Calculated properties

| formula | symmetry | system | functional | result |
|---|---|---|---|---|
| TaRhPtCu | I-4m2, #119 | - | r²SCAN | second-order elastic constant C11 323 GPa; second-order elastic constant C12 213 GPa; second-order elastic constant C13 218 GPa; second-order elastic constant C33 369 GPa; second-order elastic constant C44 130 GPa; second-order elastic constant C66 170 GPa |
| AgInBr4 | P-42c, #112 | - | r2SCAN+rVV10 | Br-site Vzz 32.9 ×10²¹ V/m²; EFG asymmetry parameter η at the Br site 0.63; abs(CQ) for Br 246 MHz; highest nuclear quadrupole resonance frequency of bromine 131 MHz |
| Ni14IrSn | Amm2, #38 | 193Ir nuclear gamma resonance (NGR) spectrum | r²SCAN | Ir isomer shift δ (vs. Ir metal) 0.44 mm/s |
| Sr2Ir2Ge | C2/c | 193Ir Mössbauer spectrum | r²SCAN | Ir isomer shift δ (vs. Ir metal) 1.32 mm/s |